Q: What does rev-vdW-DF2 give for Pt–CH2 bond cleavage in adsorbed Pt(CH2) to give adsorbed fragments on Si-terminated PtSi(011) (lattice constants b < a < c) (remark: the saddle has no imaginary mode on a rigid slab)?
A: The stretched Pt-C bond length in the TS geometry (bond breaking) is 2.49 Å, the net QTAIM charge on the adsorbate in the transition state is -1.32 e and the ZPE difference between transition state and initial state is -0.01 eV.